Computed values

r²SCAN gives the Mo-Ir-Al compound MoIr2Al (P4/mmm) a density of states within about 0.4 eV of the Fermi level of 0.346 states/eV per atom.
r²SCAN predicts that the (110) surface of Heusler ScCu2Ga (Fm-3m) (4.3 Å film) has a work function of 3.72 eV.